Within the Bethe-Salpeter equation (on r²SCAN's bands), Sr4TiN4 [#2] is found to have a binding energy of the lowest singlet exciton by the Bethe-Salpeter equation of 0.228 eV, a height of the lowest singlet exciton above the lowest triplet of 26.8 meV, a best-polarised oscillator strength of the first bright exciton of 1.6 per nm³, a total oscillator strength of the first bright exciton of 0.54 per nm³, a separation of the lowest singlet from the first that isn't dark of 0.000 meV and a height of the first bright exciton above the lowest singlet of 78 meV.
Within the Bethe-Salpeter equation (on r²SCAN's bands), AgZnCl3 [C2/c] is found to have a binding energy of the lowest singlet exciton by the Bethe-Salpeter equation of 0.475 eV and a separation of the lowest singlet from the first that isn't dark of 165 meV.
Within the Bethe-Salpeter equation (on r²SCAN's bands), Y4Ga4O11 [#1] is found to have a binding energy of the lowest singlet exciton by the Bethe-Salpeter equation of 0.467 eV, a height of the lowest singlet exciton above the lowest triplet of 473.2 meV, a best-polarised oscillator strength of the first bright exciton of 4.9 per nm³, a total oscillator strength of the first bright exciton of 1.62 per nm³, a separation of the lowest singlet from the first that isn't dark of 0.000 meV and a height of the first bright exciton above the lowest singlet of 0.000 meV.
MgZrO3 [#148] (gap: G0W0) was studied in the Bethe-Salpeter equation (on r²SCAN's bands), where its binding energy of the lowest singlet exciton by the Bethe-Salpeter equation equals 1.074 eV, its height of the first bright exciton above the lowest singlet equals 4 meV, its separation of the lowest singlet from the first that isn't dark equals 4 meV, its total oscillator strength of the first bright exciton equals 0.20 per nm³, its best-polarised oscillator strength of the first bright exciton equals 0.6 per nm³ and its height of the lowest singlet exciton above the lowest triplet equals 193.1 meV.
Within the Bethe-Salpeter equation (on r²SCAN's bands), P2-NaCoO2 is found to have a binding energy of the lowest singlet exciton by the Bethe-Salpeter equation of 1.352 eV, a height of the lowest singlet exciton above the lowest triplet of 664.9 meV, a best-polarised oscillator strength of the first bright exciton of 0.4 per nm³, a total oscillator strength of the first bright exciton of 0.15 per nm³, a separation of the lowest singlet from the first that isn't dark of 809 meV and a height of the first bright exciton above the lowest singlet of 809 meV.
Au3Ta7O19 [#176] was studied in the Bethe-Salpeter equation (on r²SCAN's bands), where its binding energy of the lowest singlet exciton by the Bethe-Salpeter equation equals 0.228 eV and its separation of the lowest singlet from the first that isn't dark equals 0.000 meV.
Within the Bethe-Salpeter equation (on r²SCAN's bands), RbY(SeO4)2 [P-3m1] is found to have a binding energy of the lowest singlet exciton by the Bethe-Salpeter equation of 2.248 eV, a height of the lowest singlet exciton above the lowest triplet of 578.0 meV, a best-polarised oscillator strength of the first bright exciton of 0.205 per nm³, a total oscillator strength of the first bright exciton of 0.14 per nm³, a separation of the lowest singlet from the first that isn't dark of 0.000 meV and a height of the first bright exciton above the lowest singlet of 0.000 meV.
β-MgMoO4 was studied in the Bethe-Salpeter equation (on r²SCAN's bands), where its binding energy of the lowest singlet exciton by the Bethe-Salpeter equation equals 2.436 eV, its separation of the lowest singlet from the first that isn't dark equals 212 meV and its height of the lowest singlet exciton above the lowest triplet equals 543.1 meV.
Rb2Se2O5 [#1] was studied in the Bethe-Salpeter equation (on r²SCAN's bands), where its binding energy of the lowest singlet exciton by the Bethe-Salpeter equation equals 1.977 eV, its height of the lowest singlet exciton above the lowest triplet equals 739.2 meV, its best-polarised oscillator strength of the first bright exciton equals 2.7 per nm³, its total oscillator strength of the first bright exciton equals 0.89 per nm³, its separation of the lowest singlet from the first that isn't dark equals 0.000 meV and its height of the first bright exciton above the lowest singlet equals 0.000 meV.
Within the Bethe-Salpeter equation (on r²SCAN's bands), DyAlO3 [Pnma] is found to have a binding energy of the lowest singlet exciton by the Bethe-Salpeter equation of 0.667 eV, a height of the lowest singlet exciton above the lowest triplet of 63.8 meV, a best-polarised oscillator strength of the first bright exciton of 1.4 per nm³, a total oscillator strength of the first bright exciton of 0.48 per nm³, a separation of the lowest singlet from the first that isn't dark of 0.000 meV and a height of the first bright exciton above the lowest singlet of 94 meV.
Sr4HfTi3O12 [#65] was studied in the Bethe-Salpeter equation (on r²SCAN's bands), where its binding energy of the lowest singlet exciton by the Bethe-Salpeter equation equals 0.363 eV and its height of the lowest singlet exciton above the lowest triplet equals 2.4 meV.
SrSiN2 [#14] was studied in the Bethe-Salpeter equation (on r²SCAN's bands), where its binding energy of the lowest singlet exciton by the Bethe-Salpeter equation equals 0.487 eV, its height of the lowest singlet exciton above the lowest triplet equals 109.2 meV and its separation of the lowest singlet from the first that isn't dark equals 0.000 meV.
pseudowollastonite-type SrGeO3 [C2/c] was studied in the Bethe-Salpeter equation (on r²SCAN's bands), where its binding energy of the lowest singlet exciton by the Bethe-Salpeter equation equals 0.844 eV, its height of the lowest singlet exciton above the lowest triplet equals 251.3 meV, its separation of the lowest singlet from the first that isn't dark equals 69 meV and its height of the first bright exciton above the lowest singlet equals 230 meV.
Within the Bethe-Salpeter equation (on r²SCAN's bands), Rb2TiTeO6 [#225] is found to have a binding energy of the lowest singlet exciton by the Bethe-Salpeter equation of 0.199 eV, a separation of the lowest singlet from the first that isn't dark of 199 meV and a height of the lowest singlet exciton above the lowest triplet of 21.2 meV.
Within the Bethe-Salpeter equation (on r²SCAN's bands), Sr2MgGe2O7 melilite is found to have a binding energy of the lowest singlet exciton by the Bethe-Salpeter equation of 0.776 eV, a best-polarised oscillator strength of the first bright exciton of 3.1 per nm³, a total oscillator strength of the first bright exciton of 2.044 per nm³, a separation of the lowest singlet from the first that isn't dark of 0.000 meV and a height of the first bright exciton above the lowest singlet of 0.000 meV.
Within the Bethe-Salpeter equation (on r²SCAN's bands), double perovskite Sr2AlTaO6 [Fm-3m] is found to have a binding energy of the lowest singlet exciton by the Bethe-Salpeter equation of 0.903 eV, a height of the first bright exciton above the lowest singlet of 760 meV, a separation of the lowest singlet from the first that isn't dark of 760 meV, a total oscillator strength of the first bright exciton of 4.33 per nm³, a best-polarised oscillator strength of the first bright exciton of 4.3 per nm³ and a height of the lowest singlet exciton above the lowest triplet of 234.7 meV.
AlGeO3 [#162] (gap: G0W0) was studied in the Bethe-Salpeter equation (on r²SCAN's bands), where its binding energy of the lowest singlet exciton by the Bethe-Salpeter equation equals 0.506 eV, its height of the first bright exciton above the lowest singlet equals 0.000 meV, its separation of the lowest singlet from the first that isn't dark equals 0.000 meV, its total oscillator strength of the first bright exciton equals 3.37 per nm³, its best-polarised oscillator strength of the first bright exciton equals 10.1 per nm³ and its height of the lowest singlet exciton above the lowest triplet equals 527.1 meV.
Within the Bethe-Salpeter equation (on r²SCAN's bands), Sr3CaTi4O12 [#5] is found to have a binding energy of the lowest singlet exciton by the Bethe-Salpeter equation of 0.424 eV and a height of the lowest singlet exciton above the lowest triplet of 34.0 meV.
Within the Bethe-Salpeter equation (on r²SCAN's bands), LiSmTe2 [R-3m] is found to have a binding energy of the lowest singlet exciton by the Bethe-Salpeter equation of 0.168 eV, a best-polarised oscillator strength of the first bright exciton of 0.56 per nm³, a total oscillator strength of the first bright exciton of 0.37 per nm³, a separation of the lowest singlet from the first that isn't dark of 0.000 meV and a height of the first bright exciton above the lowest singlet of 0.000 meV.
Within the Bethe-Salpeter equation (on r²SCAN's bands), ZnTaO3 [#2] is found to have a binding energy of the lowest singlet exciton by the Bethe-Salpeter equation of 0.356 eV, a best-polarised oscillator strength of the first bright exciton of 4.9 per nm³, a total oscillator strength of the first bright exciton of 1.63 per nm³, a separation of the lowest singlet from the first that isn't dark of 0.000 meV and a height of the first bright exciton above the lowest singlet of 0.000 meV.
Ba2ZnWO6 [Fm-3m] was studied in the Bethe-Salpeter equation (on r²SCAN's bands), where its binding energy of the lowest singlet exciton by the Bethe-Salpeter equation equals 1.037 eV, its height of the first bright exciton above the lowest singlet equals 406 meV, its separation of the lowest singlet from the first that isn't dark equals 406 meV, its total oscillator strength of the first bright exciton equals 2.13 per nm³, its best-polarised oscillator strength of the first bright exciton equals 2.1 per nm³ and its height of the lowest singlet exciton above the lowest triplet equals 367.2 meV.
Within the Bethe-Salpeter equation (on r²SCAN's bands), karrooite (MgTi2O5) [Cmcm] is found to have a binding energy of the lowest singlet exciton by the Bethe-Salpeter equation of 0.710 eV, a height of the lowest singlet exciton above the lowest triplet of 36.2 meV, a best-polarised oscillator strength of the first bright exciton of 6.9 per nm³, a total oscillator strength of the first bright exciton of 2.29 per nm³, a separation of the lowest singlet from the first that isn't dark of 186 meV and a height of the first bright exciton above the lowest singlet of 186 meV.
GdFeO3-type BiRhO3 was studied in the Bethe-Salpeter equation (on r²SCAN's bands), where its binding energy of the lowest singlet exciton by the Bethe-Salpeter equation equals 0.179 eV, its height of the lowest singlet exciton above the lowest triplet equals 181.0 meV and its separation of the lowest singlet from the first that isn't dark equals 93 meV.
Within the Bethe-Salpeter equation (on r²SCAN's bands), CaAl2O4 [#4] is found to have a binding energy of the lowest singlet exciton by the Bethe-Salpeter equation of 0.788 eV, a separation of the lowest singlet from the first that isn't dark of 0.000 meV and a height of the lowest singlet exciton above the lowest triplet of 120.9 meV.
C-type Pm2O3 was studied in the Bethe-Salpeter equation (on r²SCAN's bands), where its binding energy of the lowest singlet exciton by the Bethe-Salpeter equation equals 0.466 eV, its height of the lowest singlet exciton above the lowest triplet equals 56.3 meV, its best-polarised oscillator strength of the first bright exciton equals 0.4 per nm³, its total oscillator strength of the first bright exciton equals 0.40 per nm³, its separation of the lowest singlet from the first that isn't dark equals 15 meV and its height of the first bright exciton above the lowest singlet equals 15 meV.
Ba5Nb4O15 [P-3m1] was studied in the Bethe-Salpeter equation (on r²SCAN's bands), where its binding energy of the lowest singlet exciton by the Bethe-Salpeter equation equals 0.691 eV, its height of the lowest singlet exciton above the lowest triplet equals 153.0 meV, its best-polarised oscillator strength of the first bright exciton equals 0.2 per nm³, its total oscillator strength of the first bright exciton equals 0.16 per nm³, its separation of the lowest singlet from the first that isn't dark equals 106 meV and its height of the first bright exciton above the lowest singlet equals 106 meV.
rhombohedral PrAlO3 was studied in the Bethe-Salpeter equation (on r²SCAN's bands), where its binding energy of the lowest singlet exciton by the Bethe-Salpeter equation equals 0.339 eV, its height of the lowest singlet exciton above the lowest triplet equals 21.7 meV and its separation of the lowest singlet from the first that isn't dark equals 298 meV.
SiS2 [P42/nmc] was studied in the Bethe-Salpeter equation (on r²SCAN's bands), where its binding energy of the lowest singlet exciton by the Bethe-Salpeter equation equals 0.284 eV and its separation of the lowest singlet from the first that isn't dark equals 82 meV.
GaPSe2S2 [C2] (gap: HSE06) was studied in the Bethe-Salpeter equation (on r²SCAN's bands), where its binding energy of the lowest singlet exciton by the Bethe-Salpeter equation equals 0.285 eV, its separation of the lowest singlet from the first that isn't dark equals 231 meV and its height of the lowest singlet exciton above the lowest triplet equals 231.9 meV.
MgBe2N2 [#164] was studied in the Bethe-Salpeter equation (on r²SCAN's bands), where its binding energy of the lowest singlet exciton by the Bethe-Salpeter equation equals 0.249 eV, its best-polarised oscillator strength of the first bright exciton equals 2.8 per nm³, its total oscillator strength of the first bright exciton equals 1.87 per nm³, its separation of the lowest singlet from the first that isn't dark equals 0.000 meV and its height of the first bright exciton above the lowest singlet equals 0.000 meV.